Simulation summary

diamond (C), substitutional calcium by DD-RSH-CAM -> shortest Ca–C bond length, q = +2 1.94 Å, off-center distance of the Ca dopant, charge state +2 0.20 Å, shortest Ca–C bond length, q = +1 1.82 Å, off-center distance of the Ca dopant, charge state +1 0.54 Å, shortest Ca–C bond length, q = 0 1.82 Å, off-center distance of the Ca dopant, charge state 0 0.50 Å
4H-SiC, substitutional calcium impurity at the silicon site, lattice site of multiplicity 2 and Wyckoff letter a, bonded to 4 C, bond lengths averaging 1.88 Å by hybrid DFT (HSE06) (remark: this charge state isn't settled) -> shortest Ca–C bond length, q = +2 2.26 Å, off-center distance of the Ca dopant, charge state +2 0.11 Å